| Formula | Theory | Result |
|---|---|---|
| Al(CH3CH(CH2)CH3)3Cl adsorbate on the Al-terminated ZrAl3(110) surface (D0₂₃ structure) | rev-vdW-DF2 | minimum adsorbate–surface C–Al distance 2.54 angstrom; minimum adsorbate–surface Cl–Al distance 2.34 angstrom; maximum Al-C bond length within the adsorbate 2.06 angstrom; longest C-C bond length in the adsorbate 1.55 angstrom; Al-Cl bond length of the adsorbed species 2.38 angstrom |
| CH2CCHCHCHCHCC adsorbed on the Al/Cu-terminated (101) surface of θ-CuAl2 | rev-vdW-DF2 | minimum adsorbate–surface C–Al distance 2.00 angstrom; minimum adsorbate–surface C–Cu distance 2.06 angstrom; longest C-C bond length in the adsorbate 1.51 angstrom |